Calculated properties

Formula; Space group; Functional; Result
La9Ga4; I4/m; r2SCAN; "L* value 83; a* 0.00; CIELAB b* 0.00; CIELAB chroma 0.00"
Ba2S6TiV; C2/m, #12; r2SCAN; "mean Ba Bader volume 25.9 Å3; mean Ti Bader volume 8.8 Å3; mean V Bader volume 9.0 Å3; mean S Bader volume 26.2 Å3"
P2Pd4Pt3; P-1, #2; r2SCAN; "elastic shear modulus 37.5 GPa; elastic modulus 105 GPa; Poisson's ratio σ 0.40; ρ 12.7 g cm⁻³; K 174 GPa; universal anisotropy 2.8"
BiFeMgO5; P21/c, #14; r2SCAN+U; "distance to the convex hull 92 meV/atom; ρ 5.73 g cm⁻³; ΔH_f (incl. SOC) -1.610 eV/atom"